DFT results

[r²SCAN+D3(BJ)] BaNbSbO6 (Cm) (remark: doubtful): orientationally averaged effective hole mass (harmonic average) = 3.617 m0
[TASK] monoclinic RbKLaYO4 (P2/m): orientationally averaged effective hole mass (harmonic average) = 1.302 m0
[LDA] tetragonal Al2S2Te (I41md) (remark: doubtful): orientationally averaged effective hole mass (harmonic average) = 1.684 m0
[PBEsol] AlIn3S6 (Cm): orientationally averaged effective hole mass (harmonic average) = 0.706 m0, Voigt–Reuss–Hill shear modulus = 11.92 GPa, isotropic Young's modulus in the Voigt–Reuss–Hill (VRH) scheme = 30.15 GPa, max. Γ phonon freq. (computed cell) = 488.4 cm-1, ΔH_mix relative to In2S3 (I41md) and Al2S3 (I41md) = -2.869 meV atom⁻¹, Hill-averaged Poisson ratio = 0.265
[PBEsol] monoclinic GaAl3As3Sb (Cm): orientationally averaged effective hole mass (harmonic average) = 0.179 m0, Voigt–Reuss–Hill shear modulus = 37.13 GPa, isotropic Young's modulus in the Voigt–Reuss–Hill (VRH) scheme = 93.86 GPa, Hill-averaged Poisson ratio = 0.264, empirical-model Hv = 5.606 GPa
[SCAN+rVV10] monoclinic PbMg5Se6 (C2/m): orientationally averaged effective hole mass (harmonic average) = 0.634 m0
[PBEsol+D3(BJ)-ATM] tetragonal Cu2ZnBr4 (P-42m): orientationally averaged effective hole mass (harmonic average) = 0.842 m0, Voigt–Reuss–Hill shear modulus = 12.60 GPa, isotropic Young's modulus in the Voigt–Reuss–Hill (VRH) scheme = 33.68 GPa, C11 = 44.09 GPa, C12 = 27.72 GPa
[EV93] Cs2Sn2Br2Cl3I (Amm2): orientationally averaged effective hole mass (harmonic average) = 0.194 m0
[OFR2] Cd2HgZnS4 (Pmm2) (remark: doubtful): orientationally averaged effective hole mass (harmonic average) = 0.291 m0
[optB88-vdW] RbCsMgCl4 (I4mm) (remark: doubtful): orientationally averaged effective hole mass (harmonic average) = 2.760 m0
[PBEsol] rhombohedral Mg2CdZnO4 (R-3m) (remark: doubtful): orientationally averaged effective hole mass (harmonic average) = 1.082 m0
[r²SCAN+D3(BJ)] Au2AsPS8 (C2): orientationally averaged effective hole mass (harmonic average) = 1.595 m0
[rVV10] monoclinic PbMnBr2I2 (C2/m) (remark: doubtful): orientationally averaged effective hole mass (harmonic average) = 0.580 m0
[r²SCAN] LiO4Cl (I-42m) (remark: doubtful): orientationally averaged effective hole mass (harmonic average) = 4.446 m0
[OFR2] tetragonal CsKH2Cl4 (I422) (remark: doubtful): orientationally averaged effective hole mass (harmonic average) = 1.344 m0
[LDA] Sr3Ta2O8 (R-3m) (remark: doubtful): orientationally averaged effective hole mass (harmonic average) = 2.136 m0